1. the gas-phase dissociation YH2(NH2) → YH2 + NH2: PBE0-D3(BJ)//ωB97X-D3(BJ) (remark: not checked against measurements) bond dissociation energy at 0 K 4.23 eV
2. bare Cu(111) versus amorphous SiO2 with 4.1 OH per nm², initial uptake of tris(dimethylamino)silane after the inhibitor (dimethylamino)trimethylsilane (100 Pa; a full layer wherever it stays), precursor at 10 Pa: transition-state theory on r²SCAN+rVV10 (no better than guessing on published processes) (remark: this method missed its lab check on sticking probabilities; first steps on ideal surfaces, not a film's selectivity; one patch of a glass that a learned potential made; the slab has a lower form; this approach missed its lab check on selectivity; uptake on Cu(111) may be too high; uptake on SiO2 is rough) log10 of the uptake rate on Cu(111) over that on SiO2 (150 °C) 27.5, log10 of the uptake rate on Cu(111) over that on SiO2 (250 °C) 23.7
3. H/Si(111), coverage 1.3 H nm⁻², adsorbed on the clean 2×2 adatom/rest-atom reconstruction, reaction H(g) → H(surface), 1.53 nm² surface cell: r²SCAN+rVV10 (remark: this method missed its lab check on metals) mean reaction energy (from zero up to this coverage) -3.28 eV
4. SiH₂(GeH₃)–GeH₃ + H2O (aqueous Si–Ge cleavage assisted by H₃PO₄, SiGe cluster model), extra explicit H2O: 3, etchant: 1 mol/L, pathway: direct, no adduct: ωB97M-V/SMD//B3LYP-D4 (remark: this method missed its lab check) electronic energy of the reactant complex relative to the separated reactants -27.5 kJ/mol, electronic energy of the first transition state relative to the separated reactants (Si-O forms and Si-Ge breaks) 87.7 kJ/mol, electronic energy of the second transition state relative to the separated reactants (3 H transfers) 89.4 kJ/mol, electronic energy of the product complex relative to the separated reactants -65.1 kJ/mol
5. monoclinic HfO₂(010) sandwiched between TiN(001) electrodes with an excess of 7.5 O atoms/nm², O atom (bonded to 3 Hf at 1.99 to 2.23 Å; 2.2 Å from the defect's centre; 3.8 Å into the monoclinic HfO2(010) from the electrode's outer plane) at an O vacancy (1.6 Å into the monoclinic HfO2(010) from the electrode's outer plane) in a stack: LAK ΔSCF on r²SCAN geometries (remark: atoms' shifts narrowly missed their lab check; one small model of the interface; a lower structure may be missing) core-level O 1s binding-energy shift (relative to the same atom without the defect) 0.51 eV
6. bond-breaking step that turns adsorbed CH₃O into adsorbed HCHO plus hydrogen adatom on N/Ti-terminated TiN(100): RPBE//rev-vdW-DF2 activation barrier from the adsorbed reactant 1.93 eV
7. monoclinic HfO₂ [P2₁/c, no. 14], Mo interstitial (Moᵢ), charge +2, spin 1, about Ci symmetry, nucleus: O with 4 Hf at 2.16 to 2.30 Å, 3.12 Å from the atom with the most spin, mean of 2 alike: DD-PBE0 on HSE06 geometries (remark: the ground state is unsure) isotropic ¹⁷O hyperfine coupling a -3.30 MHz, axial ¹⁷O hyperfine coupling b (A∥ = a + 2b) -1.57 MHz, quadrupole coupling eQVzz/h of ¹⁷O -0.79 MHz, net spin on the atom (in its Voronoi cell) 0.023 electrons
8. C on Si's site near the interface of SiO2 on the polar faces of 4H-SiC, 0.8 Å into the 4H-SiC from interface 1, the Si face, (0001), of 4H-SiC against SiO2, at a site bonded to 3 C + 1 O: TASK (remark: one site in one model; not converged with the cell's size; the same calculation in HSE06 missed its lab check) transition level above valence band of 4H-SiC (0/-2) 2.56 eV